{"formula": "MgZr4N5", "sg": "I4/m, no. 87", "xc": "DFT-PBEsol", "bulk resistivity at room temperature [μΩ·cm]": 15.6}
{"formula": "SnAsN3(1 0 -2) surface", "sg": "P2_1, no. 4", "xc": "DFT (r2SCAN)", "remark": "may be polar", "surface energy [J/m²]": 0.69}
{"formula": "NaAs", "sg": "P2_12_12_1, no. 19", "xc": "r2SCAN+rVV10", "formation enthalpy [eV/atom]": -0.50, "measured": "formation enthalpy = -96.2 kJ/mol, or -0.499 eV/atom (single crystal, 298.15 K)"}
{"formula": "CuGaSnSe4", "sg": "I-4, no. 82", "xc": "hybrid DFT (HSE06)", "theoretical minimum direct energy gap [eV]": 1.42, "bandgap calculated with spin–orbit coupling (SOC) [eV]": 1.33, "measured": "CuGaSnSe4 (tetragonal): band gap = 1.42 eV"}